First-principles data

HSE06 (partly with r²SCAN force constants) + T-matrix and Boltzmann transport gives Au on In's site in ZnInGaO4 (space group R3m) (ordered model, charge +2, no free-carrier scattering, 1e20 defects/cm³, averaged over directions) (remark: the same calculation in r2SCAN missed its lab check on dopants that give free carriers; the change in the bonds probably reaches beyond the atoms calculated; the real, disordered material conducts heat much less well) a lattice thermal conductivity at 300 K (with only the defect's mass change) of 22.7 W/(m K).

HSE06-D3(BJ)//r²SCAN+rVV10 with a CCSD(T) cluster correction predicts that the etch step (*O)3SiF + HF(g) + MeOH(g) → (*O)2SiF2 + *OH + CH3OH(g) (HF breaking the Si-O back bond, with MeOH as the proton's relay) on α-cristobalite SiO2(101) with 4.9 single silanols per nm² (1.63 nm² cell) (remark: r2SCAN+rVV10 missed its lab check on barriers) has an activation barrier (from the adsorbed state) of 1.71 eV, a transition-state energy (relative to the separated reactants) of 0.38 eV and a reverse barrier (from the adsorbed products) of 0.73 eV.